DFT results

## gas-phase dissociative ionization e⁻ + B(NH2)(NHtBu)2 → B(NHtBu)2 + NH2⁺ + 2 e⁻
B2GP-PLYP-D3(BJ)//ωB97X-D3(BJ) results
remark: not checked against measurements
thermochemical onset at 0 K: 16.18 eV